DFT results

Q: What does r2SCAN give for hafnium manganese silicide (HfMnSi) (P-62m, #189)?
A: The absorption cross section per particle volume (C_abs/V) for a small sphere immersed in water, 400 to 700 nm is 15 μm²/μm³ and the absorption cross section per particle volume (C_abs/V) for a small sphere immersed in water, 700 to 1350 nm is 4.5 μm²/μm³.

Q: What does r2SCAN give for HfGe(BO3)2 (R-3, #148)?
A: The bulk-to-shear modulus ratio is 2.31, the vl is 6.09 km s⁻¹, the transverse speed of sound is 3.19 km s⁻¹, the average elastic wave velocity vm is 3.57 km s⁻¹, the θ_Debye is 476 K and the minimum lattice contribution to the thermal conductivity is 1.4 W/mK.

Task: estimate the r2SCAN result for strontium beryllium zirconium sulfide (Sr2BeZrS5) (Cmc2_1, #36).
Answer: E above hull 40 meV/atom, E_coh 5.04 eV atom⁻¹ and calculated density 3.62 g/cm^3

Q: What does r²SCAN shifted to the HSE06 gap give for RhSbTe (Pca21)?
A: The index of refraction for a-polarized light (589 nm) is 5.77, the nb(589 nm) is 5.62 and the refractive index nc at 589 nm is 5.77.

Task: estimate the r2SCAN result for Y4AsP2S (P2/m, #10).
Answer: S quadrupolar coupling magnitude 1.16 MHz and highest zero-field quadrupole resonance frequency of the S nuclei 0.638 MHz

Task: estimate the r2SCAN result for Rh4Zn3In (R-3m).
Answer: position of the reflectivity dip 650 nm and reflectance at the dip minimum 49 %

Task: estimate the r²SCAN+rVV10 shifted to the HSE06 gap result for C8H18MnN16O6 (P-1).
Answer: index of refraction at 589 nm for light polarized almost perpendicular to the ac-plane 1.48, refractive index at 589 nm for light polarized at 30° to a 1.73 and n(589 nm) at 31° from c 2.02

Task: estimate the r2SCAN result for Sr2PtAg3 intermetallic (Cm, #8).
Answer: ε″ (interband, 3 eV) 8.3 and ε″ (interband, 5 eV) 3.4

Task: estimate the r²SCAN shifted to the HSE06 gap result for Rb3TlAc2O6 (C2/m).
Answer: direct optical absorption onset E_onset at 1 μm⁻¹ 3.27 eV, theoretical absorption onset energy minus bandgap 0.55 eV, direct optical absorption onset E_onset at 10 μm⁻¹ 3.53 eV, α at 589 nm (direct transitions only) 0.00 per μm and ideal solar cell efficiency for a 0.5 μm thick absorber with direct absorption only 2.1 %

Task: estimate the r2SCAN result for Cs2RbCd2F7 (I4/mmm).
Answer: E above hull 1 meV/atom, E_coh 3.62 eV atom⁻¹ and calculated density 5.06 g/cm^3

Q: What does r²SCAN+rVV10 give for Fr2Rb3H5 (C2/m)?
A: The hole effective mass at 12° from the normal to the ab plane is 0.70 mₑ, the effective hole mass along a direction 12° from the a axis is 1.3 mₑ and the effective mass of holes in the b direction is 2.5 mₑ.

Task: estimate the r2SCAN result for La3ScMg4 intermetallic (P4/mmm, #123).
Answer: reflectance at 450 nm 57 %, reflectance at 550 nm 57 %, reflectance at 633 nm 64 % and reflectance at 650 nm 64 %

Q: What does r²SCAN+rVV10 give for ordered Sr0.5Ca0.5AgBi (P-3m1, #164)?
A: The formation energy per atom is -0.67 eV atom⁻¹.

Q: What does r2SCAN give for Ra2OsH6 (Fm-3m)?
A: The mean atomic volume is 15.8 A^3/atom.

Task: estimate the r2SCAN result for strontium calcium silicide (SrCaSi) (Pnma, #62).
Answer: Sr-site Vzz 3.08 ×10²¹ V/m², η of the EFG at Sr 0.53, Sr quadrupolar coupling magnitude 22.7 MHz, highest zero-field quadrupole resonance frequency of the Sr nuclei 3.70 MHz, Ca-site Vzz 0.83 ×10²¹ V/m² and η of the EFG at Ca 0.34

Q: What does r²SCAN+U give for silver nickel platinum oxide (Ag2Ni2PtO6) (C2/m, #12)?
A: The number of 2p electrons per oxygen atom in filled states is 5.0 and the centre of gravity of the occupied O 2p states with respect to the Fermi energy is -3.91 eV.

Task: estimate the r2SCAN result for Ru5Ga6 intermetallic (Immm, #71).
Answer: ε″ (interband, 3 eV) 12 and ε″ (interband, 5 eV) 6.3

Task: estimate the r²SCAN+rVV10 result for MgCdSe2 (I-42d).
Answer: closest Mg–Se contact distance 2.56 Å and closest Cd–Se contact distance 2.65 Å

Task: estimate the r²SCAN+rVV10 result for potassium silver iridium bromide (KAg2IrBr8) (P-1, #2).
Answer: plasma energy 1.10 eV, √⟨v_F²⟩ 1.84 ×10⁵ m/s, resistivity–mean free path product (ρλ) 78.4 ×10⁻¹⁶ Ω m², smallest principal plasma frequency 0.56 eV, maximum plasma energy ħω_p 1.50 eV and ρ × λ (best axis) 44.9 ×10⁻¹⁶ Ω m²

Q: What does r2SCAN give for Y5AgSi2 (I4/mcm)?
A: The ħω_p (intraband, unscreened) is 1.92 eV, the lowest unscreened intraband plasma energy over electric-field directions is 1.73 eV, the position of the lowest plasmon resonance is 13.44 eV, the localized surface plasmon resonance quality factor −ε1/ε2 at 633 nm is 0.27, the solar absorptance of an opaque sample is 45 % and the visible light transmission (VLT) through a 10 nm film is 40 %.

Q: What does r2SCAN give for Ca2YCu2 intermetallic (P4/mbm, #127)?
A: The formation energy per atom is -0.06 eV atom⁻¹.

Q: What does r²SCAN+rVV10 give for Ba2LaS3 (C2/m)?
A: The formation energy per atom is -2.42 eV atom⁻¹.

Task: estimate the r2SCAN result for Ti5Fe4Al intermetallic (P4/mmm, #123).
Answer: real part of the dielectric function at 633 nm 3.3 and absorptive part ε2 of the complex permittivity for 633 nm light 22

Q: What does r2SCAN give for Cu2Al3 (P-3m1)?
A: The plasma energy is 6.21 eV, the √⟨v_F²⟩ is 10.6 ×10⁵ m/s, the resistivity–mean free path product (ρλ) is 14.0 ×10⁻¹⁶ Ω m², the smallest principal plasma frequency is 5.78 eV, the maximum plasma energy ħω_p is 6.41 eV and the ρ × λ (best axis) is 13.4 ×10⁻¹⁶ Ω m².